Simulation summary

Task: estimate the a learned potential, on a structure that the potential relaxed and DFT didn't result for CsZr8Ga2Si4As2 (space group Cmmm).
Answer: ΔEf with both energy and relaxation from an ML potential instead of DFT -0.924 eV per atom and machine-learned force field energy above the hull of competing phases (MLFF-optimised geometry, not optimised by DFT) 10 meV atom⁻¹